First-principles data

r²SCAN+rVV10 gives XeF2 adsorbed on bare Ta(110) (coverage 0.81 per nm², reacted: split into Xe (unbound) and 2 × F (on Ta), 2 Xe-F bonds opened) a shortest F-Ta bond length between adsorbate and surface of 2.19 Å.